Simulation summary

BEEF-vdW gives Ni4CoCu3O8 (#166) (with the lattice vectors of Pd4CoCu3O8) (remark: doubtful) a magnetic moment per atom of 0.23 μB/atom.